Simulation summary

Within SevenNet-l3i5 (machine-learned potential), CsAgTe [P6_3/mmc] is found to have a volume of 38.7 Å³/atom.
HfSH2 [R-3m] was studied in optB88-vdW, where its volume equals 12.0 Å³/atom.